Calculations on CoNiGeSi [Pm] (uniaxial [100] strain of -0.8%) with MACE-MPA-0 (machine-learned potential) yield a V/N of 12.6 A^3/atom.

Calculations on TaMo [Cmmm] with revPBE yield a V/N of 17.1 A^3/atom.

Calculations on CdZnSe2 [R3m] with MACE-MPA-0+D3(BJ) (machine-learned potential) yield a V/N of 25.7 A^3/atom.

With PET-MAD-S 1.6 (machine-learned potential), we obtain for Zn2SSe [R-3m] a V/N of 17.4 A^3/atom.

With r²SCAN, we obtain for CdZn3SeTe3 [P3m1] (at a pressure of 4.5 GPa) a V/N of 26.5 A^3/atom.

Calculations on CaPbW2O8 [I-4] (at a pressure of 15 GPa) with MACE-MPA-0 (machine-learned potential) yield a V/N of 12.7 A^3/atom.

With r²SCAN+SOC, we obtain for MoSiC2 [P3m1] (+1% equibiaxial strain in (10-10)) a V/N of 11.8 A^3/atom.

With GGA-PBE, we obtain for Ti3AlN [Pm-3m] (-0.75% equibiaxial strain in (001)) a V/N of 14.1 A^3/atom.